Simulation summary

[r²SCAN+rVV10] In5Te (Cm): density ρ = 6.85 g cm⁻³, signed distance to the hull of all other phases (positive above) = 64 meV/atom, cohesive energy E_c = 2.69 eV per atom, DOS at E_F = 0.40 per eV per atom
[r2SCAN] Ca3CoRhO6 (R-3c): density ρ = 4.85 g cm⁻³, signed distance to the hull of all other phases (positive above) = 53 meV/atom, cohesive energy E_c = 5.31 eV per atom
[r²SCAN+rVV10] monoclinic Au₂C₄N₄Zn (C2/c): density ρ = 5.07 g cm⁻³, signed distance to the hull of all other phases (positive above) = 319 meV/atom, cohesive energy E_c = 5.14 eV per atom
[r2SCAN] hexagonal AgPSr (P6₃/mmc): density ρ = 5.37 g cm⁻³, signed distance to the hull of all other phases (positive above) = -56 meV/atom, cohesive energy E_c = 3.57 eV per atom